First-principles data

When half-Heusler ThPtSn is calculated with AM05, the energy of formation is -1.05 eV per atom. When Sn4SSe4Te3 (Pm) is calculated with rVV10, the energy of formation is -0.17 eV per atom. We ran SevenNet-l3i5 (machine-learned potential) on SiZr3O8 (Pmm2) and found that its energy of formation is -2.95 eV per atom. When CdMnSeTe (Cm) is calculated with LDA (remark: doubtful: it includes the strain energy of another functional's geometry), the energy of formation is -0.09 eV per atom. We ran LDA on trigonal In5BN6 (No. 156) (remark: doubtful: it includes the strain energy of another functional's geometry) and found that its energy of formation is -0.08 eV per atom. When tetragonal Pb3HfZr2O9 (No. 123) is calculated with SevenNet-l3i5 (machine-learned potential), the energy of formation is -2.43 eV per atom. When RuNi3N (C2/m) is calculated with GGA-PBEsol (remark: doubtful: it includes the strain energy of another functional's geometry), the energy of formation is 0.11 eV per atom. We ran PBE+D3 on tetragonal LiLaSn2O6 (No. 123) (remark: doubtful: it includes the strain energy of another functional's geometry) and found that its energy of formation is -2.02 eV per atom.